compound, method, remark, "adatom binding energy at the foot of the step, relative to the free atom (negative if bound) [eV]"
single niobium adatom at a close-packed step of Ir(100), GGA-PBEsol, the same calculation in r2SCAN+rVV10 missed its lab check on metal adatoms, -9.355